DFT results

An O atom (bonded to 2 Ga and 1 Zn; 3.92 Å from the defect) at interstitial H (charge -1; as a hydroxyl; nearest metals Ga at 2.5 Å, Zn at 2.5 Å, Zn at 2.5 Å, Ga at 3.0 Å and Ga at 3.0 Å) in a-GaZnO (Ga:Zn = 2:1) was studied in HSE06 on r2SCAN geometries (remark: such values missed their lab check; a learned potential made the glass; metals trap two of the electrons; includes a lasting rearrangement of the glass), where its quadrupole coupling C_Q of ¹⁷O equals 5.50 MHz.

An O atom (bonded to 1 Ga and 3 Zn; 3.41 Å from the defect) at interstitial H (charge -1; as a hydroxyl; nearest metals Zn at 2.5 Å, Ga at 2.5 Å, Zn at 2.6 Å, Ga at 2.7 Å and Zn at 2.8 Å) in amorphous InGaZnO_x (In/Ga/Zn molar ratio 1/1/2) was studied in HSE06 on r2SCAN geometries (remark: such values missed their lab check; a learned potential made the glass; metals trap two of the electrons, and in HSE06 such forms are almost never as stable as charge +1; includes a lasting rearrangement of the glass), where its quadrupole coupling C_Q of ¹⁷O equals 3.10 MHz.

Within LAK on r2SCAN geometries, an O atom (bonded to 1 In and 3 Ga; 3.23 Å from the defect) at interstitial H (charge +1; as a hydroxyl; nearest metals Ga at 2.6 Å, Ga at 2.6 Å, In at 2.7 Å, Zn at 2.8 Å and Ga at 2.8 Å) in amorphous InGaZnO_x (In/Ga/Zn molar ratio 2/3/1) (remark: such values missed their lab check; a learned potential made the glass; includes a lasting rearrangement of the glass) is found to have a quadrupole coupling C_Q of ¹⁷O of -3.26 MHz.

Within LAK on r2SCAN geometries, an O atom (bonded to 2 In and 2 Zn; 3.44 Å from the defect) at interstitial H (charge -1; as H on metal; nearest metals In at 1.8 Å, In at 1.9 Å, Zn at 2.6 Å, In at 3.2 Å and Zn at 3.5 Å) in a-InZnO (In:Zn = 2:1) (remark: such values missed their lab check; a learned potential made the glass; usually not the lowest form at this charge) is found to have a quadrupole coupling C_Q of ¹⁷O of -1.40 MHz.

Within r²SCAN, an O atom (bonded to 1 In and 2 Ga; 3.00 Å from the defect) at an O vacancy (charge 0; the missing O was bonded to 1 In and 3 Ga; nearest metals Ga at 1.6 Å, Ga at 1.7 Å, Ga at 2.3 Å, In at 2.7 Å and Ga at 3.2 Å) in a-InGaO (In:Ga = 1:2) (remark: such values missed their lab check; a learned potential made the glass) is found to have a quadrupole coupling C_Q of ¹⁷O of 5.19 MHz and a field-gradient asymmetry η of 0.72.

An O atom (bonded to 1 In and 2 Ga; 3.85 Å from the defect) at an O vacancy holding one H (charge +1; as H on metal; the missing O was bonded to 1 In and 2 Ga; nearest metals Ga at 1.8 Å, Ga at 2.0 Å, In at 2.6 Å, In at 3.3 Å and In at 3.3 Å) in a-InGaO (In:Ga = 2:1) was studied in HSE06 on r2SCAN geometries (remark: such values missed their lab check; a learned potential made the glass), where its quadrupole coupling C_Q of ¹⁷O equals 5.94 MHz.

Within r2SCAN with semicore states, an O atom (bonded to 3 In and 1 Ga at 1.91 to 2.21 Å) in amorphous InGaZnO_x (In/Ga/Zn molar ratio 2/1/2) (non-defective cell, melt-quench realization 7) (remark: such values missed their lab check; a learned potential made the glass) is found to have a quadrupole coupling C_Q of ¹⁷O of 1.05 MHz.

Within LAK on r2SCAN geometries, an O atom (bonded to 1 In and 2 Zn at 1.94 to 2.07 Å) in amorphous InGaZnO_x (In/Ga/Zn molar ratio 2/1/3) (non-defective cell, melt-quench realization 3) (remark: such values missed their lab check; a learned potential made the glass) is found to have a quadrupole coupling C_Q of ¹⁷O of 3.30 MHz.

Within r²SCAN, an O atom (bonded to 3 In and 1 Zn; 2.96 Å from the defect) (the higher in coupling of 2 such) at an O vacancy with one H 3.8 Å away (charge -1; as H on metal; the missing O was bonded to 1 Ga and 2 Zn; the metals nearest to the vacant site are In at 1.6 Å, In at 1.8 Å, Zn at 1.9 Å, Zn at 3.5 Å and In at 3.6 Å) in amorphous InGaZnO_x (In/Ga/Zn molar ratio 5/1/3) (remark: such values missed their lab check; a learned potential made the glass; it may ionize in a larger cell; metals trap two of the electrons, and in HSE06 such forms are almost never as stable as charge +1) is found to have a quadrupole coupling C_Q of ¹⁷O of 2.65 MHz and a field-gradient asymmetry η of 0.83.

An O atom (bonded to 3 In and 1 Ga; 3.87 Å from the defect) at an O vacancy holding one H (charge +1; as H on metal; the missing O was bonded to 1 In and 2 Zn; nearest metals Zn at 1.9 Å, Zn at 2.0 Å, In at 2.1 Å, In at 3.3 Å and Ga at 3.4 Å) in amorphous InGaZnO_x (In/Ga/Zn molar ratio 3/1/2) was studied in r²SCAN (remark: such values missed their lab check; a learned potential made the glass), where its quadrupole coupling C_Q of ¹⁷O equals -2.59 MHz and its field-gradient asymmetry η equals 0.77.

Within LAK on r2SCAN geometries, an O atom (bonded to 2 In and 1 Ga; 3.20 Å from the defect) at interstitial H (charge -1; as a hydroxyl; nearest metals Ga at 2.4 Å, In at 2.7 Å, In at 2.7 Å, In at 2.9 Å and In at 3.1 Å) in amorphous InGaZnO_x (In/Ga/Zn molar ratio 4/1/1) (remark: such values missed their lab check; a learned potential made the glass; metals trap two of the electrons, and in HSE06 such forms are almost never as stable as charge +1; includes a lasting rearrangement of the glass) is found to have a quadrupole coupling C_Q of ¹⁷O of 4.88 MHz.

Within LAK on r2SCAN geometries, an O atom (bonded to 2 In and 2 Zn; 2.44 Å from the defect) at an O vacancy holding one H (charge +1; as H on metal; the missing O was bonded to 2 In and 2 Zn; nearest metals Zn at 1.9 Å, In at 2.0 Å, Zn at 2.3 Å, In at 2.4 Å and Zn at 3.3 Å) in a-InZnO (In:Zn = 1:2) (remark: such values missed their lab check; a learned potential made the glass) is found to have a quadrupole coupling C_Q of ¹⁷O of -1.54 MHz.

An O atom (bonded to 1 In, 1 Ga and 2 Zn at 1.88 to 2.23 Å) in amorphous InGaZnO_x (In/Ga/Zn molar ratio 2/1/1) (non-defective cell, melt-quench realization 8) was studied in r2SCAN with semicore states (remark: such values missed their lab check; a learned potential made the glass), where its quadrupole coupling C_Q of ¹⁷O equals 4.01 MHz.

An O atom (neighbours Ga at 1.80 Å (which has 4 O), In at 2.15 Å (6 O), In at 2.22 Å (6 O); 2.6 Å from the defect) at an O vacancy (charge 0; the missing O was bonded to 1 In, 2 Ga and 1 Zn; nearest metals Ga at 1.8 Å, In at 1.8 Å, Zn at 2.5 Å, Ga at 2.5 Å and Ga at 3.5 Å) in amorphous InGaZnO_x (In/Ga/Zn molar ratio 3/2/1) was studied in HSE06 on r2SCAN geometries (remark: such values missed their lab check; a learned potential made the glass), where its quadrupole coupling C_Q of ¹⁷O equals 5.63 MHz and its field-gradient asymmetry η equals 0.82.

Within r2SCAN with semicore states, an O atom (bonded to 2 In and 1 Zn at 1.91 to 2.14 Å) in amorphous InGaZnO_x (In/Ga/Zn molar ratio 10/1/1) (non-defective cell, melt-quench realization 6) (remark: such values missed their lab check; a learned potential made the glass) is found to have a quadrupole coupling C_Q of ¹⁷O of -2.85 MHz.

Within LAK on r2SCAN geometries, an O atom (bonded to 3 Ga; 2.53 Å from the defect) at interstitial H (charge +1; as a hydroxyl; nearest metals Ga at 2.5 Å, Ga at 2.5 Å, Ga at 2.8 Å, Ga at 2.8 Å and In at 3.0 Å) in amorphous InGaZnO_x (In/Ga/Zn molar ratio 1/4/1) (remark: such values missed their lab check; a learned potential made the glass) is found to have a quadrupole coupling C_Q of ¹⁷O of 5.22 MHz.